When the Ge–C complex (Ge_Si–C_Si) in low quartz (silicon(IV) oxide) (charge -1, spin 1/2, about C1 symmetry, nucleus: Si with 4 O at 1.58 to 1.63 Å, 3.25 Å from the atom with the most spin) is calculated with r²SCAN on HSE06 geometries (remark: this charge is never the stable one), the Voronoi spin population of the atom is 0.006 electrons.
When the reaction MeSH → CH3S* + H* (MeSH = methanethiol) on clean (0001) surface of ruthenium (1.01 nm² supercell, gas pressure 10 Pa) is calculated with transition-state theory on optB88-vdW//r²SCAN+rVV10 (remark: r2SCAN+rVV10 missed its lab check on sticking probabilities; with estimated vibrations), the log10 of the site-normalized net reaction rate in s⁻¹ at 150 °C, with competing channels neglected is 4.6, the log10 of the site-normalized net reaction rate in s⁻¹ at 250 °C, with competing channels neglected is 4.5, the log10 of the site-normalized net reaction rate in s⁻¹ at 350 °C, with competing channels neglected is 4.5 and the log10 of the site-normalized net reaction rate in s⁻¹ at 450 °C, with competing channels neglected is 4.5.
When O-deficient site (V_O) with added S close to the a-Al2O3/a-InGaZnO4 interface (2.0 Å from interface 1 on the amorphous Al2O3 side) is calculated with hybrid DFT (HSE06) (remark: one site in one model; not checked against measurements), the energy gain on capture of a free S atom (positive if bound) without change of the charge state +1 is 2.89 eV and the energy gain on capture of a free S atom (positive if bound) without change of the charge state 0 is 4.09 eV.
When the gas-phase dissociative ionization e⁻ + PhNO2 → Ph⁺ + NO2 + 2 e⁻ (parent molecule: nitrobenzene) is calculated with r²SCAN-D4//ωB97X-D3(BJ), the thermodynamic energy threshold E_thr at 0 K is 11.09 eV.